low-density amorphous InGaZnO4 (4.75 g/cm³), O atom (neighbours Zn at 1.89 Å (which has 3 O), Zn at 1.96 Å (4 O), Zn at 2.00 Å (4 O), Zn at 2.04 Å (4 O); 2.74 Å from the defect) at an O vacancy (charge +2; the missing O was bonded to 1 In and 3 Zn; nearest metals Zn at 2.0 Å, Zn at 2.5 Å, In at 2.5 Å, Zn at 2.9 Å and Zn at 3.2 Å) by r²SCAN ΔSCF (remark: not checked against measurements; a learned potential made the glass; without the cell's charged background, about 0.2 eV higher per unit of positive charge) => O 1s core-level shift (CLS) from the mean O binding energy in the pristine film 0.11 eV
α-phase Al2O3(0001) surface after hydroxylation, with an areal density of bridging OH of 15.3 nm⁻², reaction O-AlMe(OiPr)* + OH → O-Al(OH)(OiPr)* + Me (ligand's substitution by a radical; following O-H* + AlMe2(OiPr) → O-AlMe(OiPr)* + CH4; the grafted Al is bonded to one O and one OH of the surface), A = 1.37 nm² per surface cell by r²SCAN+rVV10 (remark: not checked against measurements; no saddle was found) => Ea from the start of the path 0.00 eV, overall activation energy, largest rise from any state to a later one, with desorption included 0.28 eV
reaction Ru(EtCp)(dmpd)* → Ru(EtCp)* + dmpd* on Ru(10-15) precovered with 5.9 O per nm², 1.69 nm² cell, dmpd: 2,4-dimethylpentadienyl by r²SCAN+rVV10//rev-vdW-DF2 (remark: the same calculation in rev-vdW-DF2 missed its lab check on clean surfaces' barriers; the barrier may be far too high, as the path may not begin at the reactant's lowest pose; the layer rearranges into a higher form than its reference, and a lower one may exist; the search may have missed a lower arrangement of the layer) => transition-state level on the energy profile, with the gas-phase reactant as zero -2.59 eV
pristine NiSi(010) in the Pnma setting with b as the smallest lattice parameter, C atom (bonded to 3 H and N; one of 8 alike) of intact adsorbed Hf(NMe2)4, at a coverage of 0.44/nm² by r²SCAN on r²SCAN+rVV10 geometries (remark: the thin slab distorts; the surface is metastable, as it has a lower form; partly dissociated, with a bond stretched by over 18%; a charge-transfer final state, so the main line may lie higher) => C Bader charge (core-hole state, incl. hole charge) -0.78 e, adsorbate's uptake of Bader electrons in response to core ionisation (overstates the charge transfer) 0.47
SiHF3 adsorbed on Si-terminated HfSi(210) (axes b < c < a) by detailed balance with unit sticking on rev-vdW-DF2 (remark: this method missed its lab check on binding energies; some starts fell apart, so it may be short-lived) => log10 of the rate constant for desorption in s⁻¹ at 200 °C 6.1, log10 of the rate constant for desorption in s⁻¹ at 300 °C 7.9, log10 of the rate constant for desorption in s⁻¹ at 400 °C 9.2
conversion of [TiO(OH)4]²⁻ and C7H6O3 to [Ti(C7H4O3)(OH)4]²⁻ and H2O in the aqueous phase, ligand, in any protonation state: salicylate by DLPNO-CCSD(T)/CBS//B3LYP-D4 plus ωB97M-V/SMD solvation with no outer waters (remark: not checked against measurements, and ωB97M-V/SMD's mean absolute error on binding constants is 9.3 log units) => logarithm of the equilibrium constant (log_10 K) at 25 °C 10.3
interstitial W impurity in hydrogenated silicon carbonitride dielectric (amorphous SiCN:H, [H] = 21 at.%), net charge +3, Fermi energy at midgap, cell average over ground-state sites by r²SCAN+rVV10 on r²SCAN geometries (remark: not checked against measurements; the glass is a bond-switching model; the guest binds to a flaw of the glass in some cells; the glass settled further in some cells) => insertion energy relative to bulk W 4.54 eV, solution energy with a gas-phase W atom as reference -3.81 eV
amorphous indium gallium zinc oxide with an atomic ratio of In:Ga:Zn = 3:1:1, In atom (bonded to 5 O at 2.03 to 2.35 Å) (the lower in coupling of 2 such), quenched sample no. 7, free of defects by r²SCAN with semicore states (remark: such values missed their lab check, which had only other elements; a learned potential made the glass) => quadrupole coupling constant C_Q of ¹¹⁵In -262 MHz
W (Im-3m, cubic), Mo solute atom at the (110) surface, unreconstructed vicinal (5 4 -1) surface, steps along [1-11], terrace width 11.6 Å, one Mo per 8.2 Å of step length, relative to Mo substituting for a surface-layer W atom at the terrace center by r²SCAN+rVV10 on rescaled PBEsol geometries (remark: not checked against measurements) => site energy E_site of an impurity substituting for a host W atom in the step-edge row -0.17 eV, site energy of the solute embedded in the lower terrace in place of a top-layer tungsten atom at the step foot 0.12 eV, site energy of the solute adsorbed at the step, with a bulk reservoir for the extra tungsten atom 0.39 eV, site energy of the solute adsorbed on the terrace, with a bulk reservoir for the extra tungsten atom 1.04 eV
amorphous indium gallium zinc oxide with an atomic ratio of In:Ga:Zn = 1:1:4, Zn atom (bonded to 4 O; 3.24 Å from the defect) at an O vacancy (charge 0; the missing O was bonded to 1 Ga and 2 Zn; nearest metals Ga at 1.5 Å, Zn at 1.7 Å, Zn at 2.2 Å, Zn at 3.1 Å and Zn at 3.2 Å) by r²SCAN (remark: such values missed their lab check; a learned potential made the glass; the sign means little, as η is near 1) => C_Q (e²qQ/h) of ⁶⁷Zn 15.4 MHz, quadrupolar asymmetry parameter ηQ 0.94
the aqueous cleavage of the Sn-O bond of Sn(OH)3-OZn(OH)(H2O)2 (a cluster model of an oxide of In, Ga, Zn or Sn, such as IGZO or ITO) by water, 3 further explicit waters, in pure water, hydrolysis by r²SCAN-D4/SMD//B3LYP-D4 (remark: this method missed its lab check; includes the metal's uptake of water; the metal may hold too few waters; forms with a further bridge, which can be much lower, were left out) => ΔG of the product complex vs. separated reactants (25 °C) -83.9 kJ mol⁻¹
non-crystalline In-Ga oxide of metal composition In:Ga = 1:5, O atom (bonded to 2 In and 2 Ga; 3.92 Å from the defect) at interstitial H (charge -1; as H on metal; nearest metals Ga at 1.6 Å, Ga at 1.9 Å, Ga at 2.6 Å, Ga at 2.9 Å and Ga at 3.0 Å) by HSE06 on r²SCAN geometries (remark: such values missed their lab check; a learned potential made the glass; usually not the lowest form at this charge; the sign means little, as η is near 1) => electric quadrupole coupling constant C_Q of the O-17 nucleus 2.70 MHz